DFT results

Ca1 O4 (P2/m) was studied in r²SCAN+D3(BJ) (remark: without LO-TO splitting), where its highest zone-center phonon frequency equals 1443 cm-1.
O4 Sn1 Zr1 (Cmmm) was studied in DFT (PBEsol) (remark: without LO-TO splitting), where its highest zone-center phonon frequency equals 744 cm-1.